First-principles data

## diamond-cubic Ge in Fd-3m, Hg on Ge's site, at the measured lattice, charge -1, spin 1/2, about Cs symmetry, nucleus: Ge with 3 Ge at 2.42 to 2.43 Å and 1 Hg at 2.50 Å, 4.13 Å from the atom with the most spin
DFT-HSE06 results
remark: probably depends on the cell's size; sensitive to the k-mesh; rough, as it's sensitive to the k-mesh; the isotropic part lacks core polarization
isotropic ⁷³Ge hyperfine coupling a: 5.36 MHz
axial ⁷³Ge hyperfine coupling b (A∥ = a + 2b): -0.29 MHz

## zincblende Si0.5Ge0.5 in F-43m, No. 216, pair made of a substitutional gallium impurity at the silicon site and a substitutional gallium impurity at the silicon site, an ordered alloy, charge -1, spin 1/2, about C2v symmetry, nucleus: Ge with 3 Si at 2.39 to 2.40 Å and 1 Ga at 2.45 Å, 3.92 Å from the atom with the most spin, mean of 2 alike
DD-PBE0 on HSE06 geometries results
remark: the cell is far too small for this state; the isotropic part lacks core polarization
isotropic ⁷³Ge hyperfine coupling a: -6.36 MHz
axial ⁷³Ge hyperfine coupling b (A∥ = a + 2b): -2.94 MHz

## tetragonal germanium dioxide, substitutional manganese impurity at the germanium site, charge 0, spin 3/2, about D2h symmetry, nucleus: Ge with 6 O at 1.87 to 1.91 Å, 2.87 Å from the atom with the most spin, mean of 2 alike
DD-PBE0 on HSE06 geometries results
remark: the isotropic part lacks core polarization
isotropic ⁷³Ge hyperfine coupling a: -5.54 MHz
axial ⁷³Ge hyperfine coupling b (A∥ = a + 2b): -0.25 MHz